rock-salt MgO(100)/rhombohedral CuAlO<sub>2</sub>(01-12) interface by r2SCAN+rVV10 -> work of separation 1.57 J/m², shortest distance across the interface 1.97 Å, interface dipole potential -1.92 eV
Al<sub>3</sub>Zr<sub>7</sub>HfY (space group Cmmm) by DFT (r2SCAN) -> elastic shear modulus 52 GPa, Young's modulus E 131 GPa
tetragonal MgF<sub>2</sub>(110)/cubic C(110) interface, coincidence cell 3 by r2SCAN+rVV10 -> shortest distance across the interface 2.68 Å
bilayer of LiAlP<sub>2</sub>S<sub>6</sub> by r2SCAN+rVV10 (remark: this method failed a lab check: work of separation) -> work of separation 0.215 J/m²